First-principles data

We ran r²SCAN+U with HSE06's shift on amorphous Si54Ca27La19 oxide (remark: a learned potential made the glass) and found that its calculated E_Tauc is 6.363 eV and its n(633 nm) is 1.695.